aluminum (space group Fm-3m, no. 225), substitutional Rh on the Al site at the maximum of the generalized stacking fault energy (GSFE) curve for 1/6[11-2] slip on the (111) plane by PBEsol on r2SCAN geometries (remark: not checked against measurements) -> segregation energy at the site closest to the fault plane (negative = bound) 0.059 eV, E_seg at the most stable site near the fault, negative for binding -0.049 eV
amorphous In-Ga oxide (In:Ga = 1:2), O atom (bonded to 3 In and 1 Ga; 3.44 Å from the defect) at an O vacancy (charge +2; the missing O was bonded to 2 In and 1 Ga; nearest metals Ga at 2.1 Å, In at 2.4 Å, In at 2.7 Å, Ga at 3.0 Å and Ga at 3.4 Å) by r2SCAN (remark: not checked against measurements; a learned potential made the glass; without the cell's charged background, about 0.2 eV higher per unit of positive charge; with the core hole its sign may differ) -> initial-state O 1s core-level binding energy shift relative to the O average in the defect-free film 0.48 eV, change in the atom's initial-state O 1s binding energy on introducing the defect 0.18 eV
amorphous InGaZnO4 cooled from the melt at 3 K/ps, Ga atom (bonded to 5 O; 3.82 Å from the defect) at an O vacancy holding two H (charge +2; as one H on metal and a hydroxyl; the missing O was bonded to 1 In, 1 Ga and 2 Zn; nearest metals Ga at 1.9 Å, Zn at 2.1 Å, Zn at 2.5 Å, In at 2.6 Å and Ga at 3.5 Å) by r2SCAN (remark: not checked against measurements; a learned potential made the glass; includes a lasting rearrangement of the glass; without the cell's charged background, about 0.2 eV higher per unit of positive charge; with the core hole its sign may differ) -> initial-state Ga 1s core-level binding energy shift relative to the Ga average in the defect-free film -0.33 eV, change in the atom's initial-state Ga 1s binding energy on introducing the defect 0.00 eV
Co (0001), bare, H2 adsorbed on a full inhibitor layer of bis(dimethylamino)dimethylsilane (bound by SiMe2(NMe2)2 → SiC6H17N2* + ½ H2; 0.7 per nm²), 1.47 nm² cell by optB88-vdW//r2SCAN+rVV10 (remark: r2SCAN+rVV10 missed its lab check on layers' densities and losses; includes a rearrangement of the surface) -> molecular ΔE_ads (negative for binding) -0.06 eV
an isolated pair of neutral Rh and Bi atoms, lowest electronic state found, spin-unrestricted by scalar-relativistic MP2 (remark: unlike r2SCAN's) -> number of unpaired electrons (n_α − n_β) at r = 1.5 Å 0.00, number of unpaired electrons (n_α − n_β) at r = 2.4 Å 0.00
clean TiN (100) facet, reaction RuO4 → RuO3* + O* at a full inhibitor layer of HCOOH (bound by HCOOH → CHO2* + ½ H2; 5.6 per nm²), less one molecule per cell,, 1.78 nm² cell by optB88-vdW//r2SCAN+rVV10 (remark: not checked against measurements) -> apparent barrier (transition state vs. separated reactants) -3.68 eV, E_a from the adsorbed state 0.50 eV, ΔE_TS, inhibited minus uninhibited surface, each at its best site 2.39 eV, ΔE, separated reactants → adsorbed products -3.77 eV
fluorinated β-Ga2O3(010), with 11.6 F per nm², ligand transfer F* + Zn(C2H5)2 → C2H5* + ZnF(C2H5), which hands C2H5 to a top Ga atom (originally bonded to 3 F and 2 O), 1.37 nm² cell by rev-vdW-DF2//r2SCAN+rVV10 (remark: not checked against measurements; its electronic state is in doubt; the surface is metastable, as it has a lower form) -> E_ads of the reactant prior to reaction (more negative = stronger binding) -0.62 eV
ScF3(100), fivefold site, ligand transfer F* + Si(CH3)4 → CH3* + SiF(CH3)3, which hands CH3 to a top Sc atom (originally bonded to 5 F), 1.62 nm² cell by transition-state theory on HSE06-D3(BJ)//r2SCAN+rVV10 (remark: r2SCAN+rVV10 missed its lab check on barriers; the products lie above the transition state) -> log10 k (k in s⁻¹) at 150 °C, starting from the adsorbed state -10.6, log10 k (k in s⁻¹) at 250 °C, starting from the adsorbed state -6.2, log10 k (k in s⁻¹) at 350 °C, starting from the adsorbed state -3.2
In2O3(111) (bixbyite, hydroxylated, bridging OH: 3.4 nm⁻²), Si atom (in C3H9Si; bonded to 3 C, and to O of the surface) of the adsorbed product of the step O-H* + SiMe3(NMe2) → O-SiMe3* + HNMe2, coverage 0.56 per nm² by r2SCAN on r2SCAN+rVV10 geometries (remark: the product may have lower forms) -> Bader charge on Si in the ground state 2.91 e, q_Bader(Si) with the core hole (hole charge included) 2.29 e, core-hole-induced increase in the adsorbate's Bader electron count (overestimates CT) 0.27
dissociative electron capture by gaseous Si2H5Cl to give SiH2ClSiH2 + H⁻, parent molecule: chlorodisilane by ωB97M-V//ωB97X-D3(BJ) (remark: not checked against measurements) -> thermodynamic energy threshold E_thr at 0 K 3.01 eV
a-SiN:H with 20 at.% H (Si44N62H26 model), reaction Si-N + H2S → Si-SH + H-N of one molecule with one Si-N bond, at one 1.79 Å bond picked for a low transition state, for a low product and as typical, with the attacked Si bonded to 1 H and 3 N, and the leaving N to 1 H and 2 Si at angles of 109° and 136° to the bond by r2SCAN+rVV10 (remark: this method missed its lab check on reaction energies; the glass is a bond-switching model; includes a lasting rearrangement of the glass) -> net reaction energy E_rxn (reference: molecule in vacuum and empty glass matrix, negative values favorable) -1.08 eV
isolated neutral C–Cr diatomic system, lowest electronic state found, head-on collision, by centre-of-mass energy by scalar-relativistic MP2 (remark: not checked against measurements) -> classical turning point at 1 eV 1.207 Å, classical turning point at 3 eV 1.155 Å, classical turning point at 10 eV 1.043 Å, classical turning point at 30 eV 0.892 Å, classical turning point at 100 eV 0.702 Å, classical turning point at 300 eV 0.522 Å
RuH(PF3)2* dissociation to Ru(PF3)2* + H* at the (0001) surface of ruthenium by rev-vdW-DF2 (remark: this method puts whole depositions too far uphill; a bond is so stretched that an adsorbate may be little more than its pieces; a ligand is bound by another atom than usual) -> ΔE_rxn (species adsorbed separately) -0.08 eV
pyrite-type platinum diantimonide, r2SCAN structure by r2SCAN (remark: its Fermi surface is small, so slight doping could change this greatly; it has a gap, or nearly one, in some functional, so may be no metal) -> average Fermi velocity 3.07 ×10⁵ m/s
2D Ga2Se3 monolayer of the α-In2Se3 structure type, at -2% biaxial strain, relaxed from a polar start, fourfold metal below and sixfold above by r2SCAN+rVV10 (remark: not checked against measurements) -> lattice parameter 3.701 Å, distance between the top and bottom atomic planes 6.36 Å, height of the middle anion above the metals' mean 0.353 Å, 2D sheet polarization normal to the plane (positive toward the top) -11.83 pC/m, V(top vacuum) − V(bottom vacuum) -1.336 V, mean in-plane 2D stress (positive if tensile) -3.07 N/m
one Pd atom on free-standing pristine monolayer 1T-TiS2 by r2SCAN+rVV10 (remark: not checked against measurements) -> penetration barrier through the sheet from the landing site 2.35 eV